Simulation summary

1. zincblende gallium phosphide, oxygen dopant on a phosphorus site next to a cadmium dopant on a gallium site, charge -1, spin 1/2, about C3v symmetry, nucleus: Cd with 1 O at 2.43 Å and 3 P at 2.52 Å, part of the defect, 3.49 Å from the atom with the most spin: HSE06 hybrid DFT (remark: this charge is never the stable one; probably depends on the cell's size; rough, as it's sensitive to the k-mesh; the isotropic part lacks core polarization) ¹¹¹Cd principal hyperfine coupling of smallest magnitude -224 MHz, intermediate-magnitude principal value of the ¹¹¹Cd hyperfine tensor -224 MHz, largest-magnitude eigenvalue of the ¹¹¹Cd hyperfine tensor A -270 MHz